Calculated properties

formula	system	method	remark	result
I atom transfer from adsorbed AlClI to the Al-terminated Ni2Al3(10-11) surface, leaving AlCl*	-	r2SCAN+rVV10//rev-vdW-DF2	this method puts whole depositions too far uphill	surface reaction energy ΔE, each adsorbate in its own cell -0.67 eV
CH3OH* → CH3* + OH* on the Ru(0001) surface with 1.3 PhEt nm⁻² preadsorbed	1.59 nm² cell, PhEt: ethylbenzene	optB88-vdW//rev-vdW-DF2	not checked against measurements	surface reaction energy ΔE, each adsorbate in its own cell -0.75 eV
the reaction SiHF* → SiF* + H* on Si-terminated HfSi(210) (axes b < c < a)	-	rev-vdW-DF2	not checked against measurements	surface reaction energy ΔE, each adsorbate in its own cell 0.29 eV
surface reaction CoH(PF3)3_ads → Co(PF3)3_ads + H_ads on CoSi2(110), Co/Si termination	-	rev-vdW-DF2	this method puts whole depositions too far uphill	surface reaction energy ΔE, each adsorbate in its own cell -0.21 eV
reaction Ta(HN(CH3)2)(N(CH3)2)4(NH)* → Ta(N(CH3)2)4(NH)* + HN(CH3)2* on N-terminated ε-TaN(10-11)	-	rev-vdW-DF2	this method puts whole depositions too far uphill	surface reaction energy ΔE, each adsorbate in its own cell -3.02 eV
GeO2 glass	reaction Ge-O + HBr → Ge-Br + H-O of one molecule with one Ge-O bond, at one Ge–O–Ge linkage of 136°, 1.74 Å breaking bond selected for a low-energy final state, target Ge bonded to 4 O, leaving O to 2 Ge	r2SCAN+rVV10	this method missed its lab check on reaction energies; a learned potential made the glass; the attacked bond doesn't fully break	net reaction energy E_rxn (reference: molecule in vacuum and empty glass matrix, negative values favorable) -1.12 eV
non-crystalline Si2N2O with functional groups at areal densities of 1.7 nm⁻² (NH2), 3.4 nm⁻² (OH) and 3.4 nm⁻² (NH)	etch step (*N)(*O)2Si(OH) + H2O(g) → (*N)(*O)Si(OH)2 + *OH (H2O breaking the Si-O back bond, with a neighbouring group of the surface as the proton's relay), initial d(Si-O) = 1.62, 1.63, 1.63 Å and d(Si-N) = 1.71 Å at the reacting Si, 1.63 Å bond broken, cell area 1.18 nm²	rev-vdW-DF2//r2SCAN+rVV10	not checked against measurements; its edge-sharing tetrahedra may be unusually reactive; one patch of a glass that a learned potential made; one site of one small amorphous model; the surface is metastable, as it has a lower form	energy change on forming the product from the separated reactants 0.09 eV
the reaction MoO2I2* → MoO2I* + I* on Mo(111)	-	optB88-vdW//rev-vdW-DF2	this method puts whole depositions too far uphill; a bond is so stretched that an adsorbate may be little more than its pieces; a pose with a barely broken bond is lower	surface reaction energy ΔE, each adsorbate in its own cell -0.16 eV
CH3CH2CHC(ads) → CH3CHCHC(ads) + H(ads) on the Pt(111) surface	-	RPBE//rev-vdW-DF2	not checked against measurements	surface reaction energy ΔE, each adsorbate in its own cell 0.34 eV
anatase TiO2(001) surface hydroxylated with 4.7 singly coordinated (terminal) OH per nm²	reaction O-H* + Si2Cl6 → O-Si(SiCl3)Cl2* + HCl (first ligand exchange; SiCl3 = trichlorosilyl), 1.28 nm² slab cell	r2SCAN+rVV10	not checked against measurements; other bonds change too	ΔE_rxn from the separated reactants to the separated products -0.10 eV; energy of the adsorbed products relative to the separated reactants, before desorption -0.18 eV; ΔE_des of the gaseous product 0.08 eV
In2O3 (bixbyite), (111) surface, no adsorbates	ligand transfer O* + SOF2 → O-SOF* + F*, which hands F to a top In atom (originally bonded to 5 O), lateral cell area of 1.78 nm²	r2SCAN+rVV10	not checked against measurements	energy of the product relative to the separated reactants -0.92 eV
loss of the Cp ligand from surface-bound AlCpCl2, with AlCl2 and Cp both left adsorbed, on Al/Ru-terminated RuAl(110)	-	r2SCAN+rVV10//rev-vdW-DF2	this method puts whole depositions too far uphill; an adsorbate's ring lies on the surface, and has nearly left its metal; the slab's lower magnetic state isn't used	surface reaction energy ΔE, each adsorbate in its own cell 0.11 eV